Calculated properties

The reaction O-H* + Mo(C6H6)2 → O-Mo(C6H6)(C6H6·H)* at a full inhibitor layer of bis(dimethylamino)dimethylsilane (bound by SiMe2(NMe2)2 + H* → SiC4H12N* + C2H7N; 2.1 per nm²), less one molecule per cell, on a-SiO2 with a surface OH coverage of 4.1 per nm² (1.45 nm² cell, gas at 10 Pa) was studied in transition-state theory on r²SCAN+rVV10 (remark: not checked against measurements; a spectator ligand has slipped on or left its metal; one patch of a glass that a learned potential made; the reference layer relaxed to a lower form; the slab has a lower form; with estimated vibrations), where its Arrhenius activation energy of the reaction from the adsorbed state (250 °C) equals 1.90 eV, its log10 of the prefactor of the reaction from the adsorbed state in s⁻¹ (250 °C) equals 12.0, its log10 of the rate constant of the reaction from the adsorbed state in s⁻¹ (250 °C) equals -6.3 and its log10 of the reverse rate constant in s⁻¹ (250 °C) equals -1.2. Cu_i in bixbyite yttrium oxide was studied in hybrid DFT (HSE06) (remark: the guest may have taken a host atom's site), where its distance from the Cu atom to its nearest neighbour, O (charge -1) equals 2.01 Å. NbOI2-structured monolayer NbOCl2 (at +2% biaxial strain, in a form with the cell's two metals shifted opposite ways, on the polar form's lattice) was studied in DFT (LDA) (remark: not checked against measurements), where its energy relative to the polar form equals 8.76 meV per 8-atom cell. Within DFT (r2SCAN), the intrinsic stacking fault on (111) in InP in F-43m (under 2% tensile biaxial strain in the plane, repeated every 47 Å) (remark: not checked against measurements; a shift away from the gap comes only from the repetition) is found to have a calculated band gap narrowing of -0.021 eV, a valence band edge relative to the perfect crystal's of -0.007 eV and a conduction band edge relative to the perfect crystal's of 0.014 eV. Within transition-state theory on rev-vdW-DF2//r²SCAN+rVV10, the reaction Si-H* + ZnEt2 → Si-ZnEt* + C2H6 (ligand exchange on a hydrogen-ended surface) on Si0.5Ge0.5(100)-(2×1), with one H on each dimer atom (1.22 nm² cell) (remark: not checked against measurements; one random arrangement of the alloy) is found to have a log10 of the rate constant of crossing the barrier in s⁻¹ (from the adsorbed state, 100 °C) of -4.3, a log10 of the rate constant of crossing the barrier in s⁻¹ (from the adsorbed state, 200 °C) of -0.7, a log10 of the rate constant of crossing the barrier in s⁻¹ (from the adsorbed state, 300 °C) of 1.7 and a log10 of the rate constant of crossing the barrier in s⁻¹ (from the adsorbed state, 400 °C) of 3.4. a free-standing (010) slab of polar orthorhombic (Pca21) ZrO2 with 6 cation layers (polar axis c, at -1.5% biaxial strain, bare) was studied in HSE06 on r²SCAN+rVV10 geometries (remark: not checked against measurements; the k-mesh can miss a band edge), where its ionisation energy (mean of both faces) equals 8.08 eV, its electron affinity (mean of both faces) equals 2.78 eV and its calculated band gap (counting any surface states) equals 5.30 eV. The mean line of the regular In atoms inside the In0.5Al0.5As in a stack of coherently strained In0.5Al0.5As on In0.5Ga0.5As(001) was studied in PBEsol ΔSCF on HSE06 geometries (remark: one small model of the interface; the alloy is an ordered stand-in; includes this model's interface dipole), where its difference of the In 3d binding energy from that of gaseous InCl3 (the solid's counted from the valence band maximum of In0.5Ga0.5As, and the gas's from the vacuum level) equals -8.94 eV. Within HSE06 at r²SCAN's lattice, N_O in baddeleyite-type hafnium oxide (charge +2, at a 3-fold site of O, C1 symmetry, local vibrational mode: the only one, mainly a stretch of O-N) (remark: its lab check passed, but had no case like this) is found to have a harmonic wavenumber of 1046 cm-1. Within scalar-relativistic r²SCAN, an isolated Be⁰–Cd⁰ atom pair (lowest electronic state found, spin-unrestricted) is found to have an expectation value of S² (2.6 Å apart) of 0.00. The etch step *RhBr + *Br → RhBr2(g) (the Rh is an adatom, and takes Br from the terrace) on Rh(111) with 1.0 Br per nm² on its terrace (0.99 nm² cell) was studied in r²SCAN+rVV10 (remark: r2SCAN+rVV10's magnetism here may be an artefact; the saddle may be that of another motion), where its Bader charge of the reacting Br atom at the transition state equals -0.31 e. Within PBEsol (partly with r²SCAN force constants) + T-matrix and Boltzmann transport, Se on O's site in ZnInGaO4 in R3m (ordered model, (1 Ga + 3 Zn)-coordinated O site, neutral, 1e20 defects/cm³, averaged over directions) (remark: the same calculation in r2SCAN missed its lab check; the real, disordered material conducts heat much less well) is found to have a lattice thermal conductivity at 300 K (free paths limited by boundaries to 20 nm) of 4.65 W/(m K), a lattice thermal conductivity at 300 K (free paths limited by boundaries to 100 nm) of 7.51 W/(m K) and a lattice thermal conductivity at 300 K (free paths limited by boundaries to 1000 nm) of 12.3 W/(m K). Ce-doped tetragonal ZrO2 (P42/nmc) with 6.25% of the cation sites substituted (clamped to the polar phase's (111) plane at +2% biaxial strain, in its own lowest orientation, one quasi-random Zr30Ce2O64 cell) was studied in DFT (LDA) (remark: the same calculation in r2SCAN+rVV10 missed its lab check; the tetragonal cell is distorted, and is tetragonal only on average), where its energy relative to the polar Pca21 film equals -2.3 meV per formula unit.